CsNa2H3 (Immm) / DFT-r2SCAN / hole effective mass (harmonic mean over directions) 1.104 m_e
BaCaZnN2 (I4mm) / DFT-HSE06 (remark: doubtful) / hole effective mass (harmonic mean over directions) 0.695 m_e
Rb4Mg2IClBr6 (C2/m) / DFT-PBEsol (remark: doubtful) / hole effective mass (harmonic mean over directions) 0.926 m_e
Ba2Mg4SbAsBi2 (Cm) / DFT-PBEsol / hole effective mass (harmonic mean over directions) 0.176 m_e / highest zone-center phonon frequency of the computed cell 262.8 1/cm / energy relative to the composition-weighted average of BaMg2SbBi and BaMg2AsBi in their P3m1 forms 3.077 meV per atom
Cs2PoCl2Br4 (I4/mmm) / DFT-PBEsol (remark: doubtful) / hole effective mass (harmonic mean over directions) 1.481 m_e
GeSnSiC3 (P1) / TASK (remark: doubtful: the gap is so narrow that the bands may be inverted) / hole effective mass (harmonic mean over directions) 0.377 m_e
BaGaAlTe4 (P4/nbm) / DFT (LDA) / hole effective mass (harmonic mean over directions) 0.602 m_e
Pb4SSe2Te (R3m) / DFT-r2SCAN (remark: doubtful) / hole effective mass (harmonic mean over directions) 0.140 m_e
K2Sn4SeS7 (P1) / DFT-PBEsol / hole effective mass (harmonic mean over directions) 2.243 m_e / energy relative to the composition-weighted average of KSn2Se4 and KSn2S4 in their Cm forms 1.13 meV per atom
Sn2PbP2Se6 (P-3) / DFT-r2SCAN / hole effective mass (harmonic mean over directions) 0.229 m_e / G_H 11.15 GPa / polycrystalline Young's modulus (Hill) 30.37 GPa / elastic stiffness coefficient c11 52.41 GPa / elastic stiffness coefficient c12 36.38 GPa / elastic stiffness coefficient c13 24.23 GPa
CaH4O2BrCl (Cm) / MN15-L (remark: doubtful) / hole effective mass (harmonic mean over directions) 1.882 m_e
Pb2ZnO2Cl2 (C2/m) / TASK / hole effective mass (harmonic mean over directions) 1.101 m_e
KLiCdO2 (C2/m) / vdW-DF-C09 (remark: doubtful) / hole effective mass (harmonic mean over directions) 2.489 m_e
Cs2TeCl4I2 (I4/mmm) / DFT-r2SCAN / hole effective mass (harmonic mean over directions) 2.067 m_e
CdCl2 (R-3m), 2D sheet, N = 3 layers / r2SCAN+D3(BJ) (remark: doubtful) / hole effective mass (harmonic mean over directions) 4.478 m_e
ScInAlN3 (C2/c) / DFT-PBEsol (remark: doubtful) / hole effective mass (harmonic mean over directions) 0.592 m_e
Ba2SrSi3O9 (R-3m) / DFT-r2SCAN / hole effective mass (harmonic mean over directions) 1.874 m_e / energy relative to the composition-weighted average of BaSiO3 and SrSiO3 in their R-3m forms 12.55 meV per atom
YAgS2 (C2/m) / DFT-r2SCAN / hole effective mass (harmonic mean over directions) 0.479 m_e
SrPbZr2Se6 (Pmn21) / DFT-r2SCAN / hole effective mass (harmonic mean over directions) 0.499 m_e
TaNb2Se6H3 (Cm) / rVV10 / hole effective mass (harmonic mean over directions) 1.627 m_e / G_H 30.64 GPa / polycrystalline Young's modulus (Hill) 77.02 GPa / highest zone-center phonon frequency of the computed cell 1216 1/cm / energy relative to the composition-weighted average of TaSe2H and NbSe2H in their R3m forms -0.712 meV per atom / Poisson's ratio (Voigt–Reuss–Hill average) 0.257
Al4PAs2Sb (I-4) / SCAN / hole effective mass (harmonic mean over directions) 0.274 m_e
PbMn2Br6 (C2/m), sheet, 1 layer / rVV10 (remark: doubtful) / hole effective mass (harmonic mean over directions) 0.861 m_e
IrSbP (P21/c) / DFT-r2SCAN (remark: doubtful) / hole effective mass (harmonic mean over directions) 0.320 m_e
AsSe2 (C2/m), 2D sheet, 1 monolayer / r2SCAN+D3(BJ) / hole effective mass (harmonic mean over directions) 0.260 m_e
Rb2TeSe2 (Cmc21) / SG4 / hole effective mass (harmonic mean over directions) 0.474 m_e / G_H 11.52 GPa / polycrystalline Young's modulus (Hill) 28.26 GPa / Poisson's ratio (Voigt–Reuss–Hill average) 0.227 / speed of sound (longitudinal, polycrystalline) 2.682 km s⁻¹ / shear sound speed (polycrystalline) 1.594 km s⁻¹
CsYMnBr6 (P312) / DFT-HSE06 (remark: doubtful) / hole effective mass (harmonic mean over directions) 3.559 m_e
Zr2Sn3Se10 (C2/m) / r2SCAN+D3(BJ) / hole effective mass (harmonic mean over directions) 0.430 m_e
In2GaAlS6 (C2/c) / r2SCAN+rVV10 / hole effective mass (harmonic mean over directions) 1.992 m_e
Al5P2Sb3 (Imm2) / DFT-PBEsol / hole effective mass (harmonic mean over directions) 0.290 m_e / G_H 34.32 GPa / polycrystalline Young's modulus (Hill) 87.29 GPa / Poisson's ratio (Voigt–Reuss–Hill average) 0.272 / empirically estimated Vickers hardness 5.183 GPa
SnC7 (P-43m) / DFT (LDA) / hole effective mass (harmonic mean over directions) 0.372 m_e
In2TeSe (P63mc) / r2SCAN+D3(BJ) / hole effective mass (harmonic mean over directions) 0.182 m_e
Hf5S6Se4 (C2/m), sheet, 1 layer / r2SCAN+D3(BJ) / hole effective mass (harmonic mean over directions) 0.233 m_e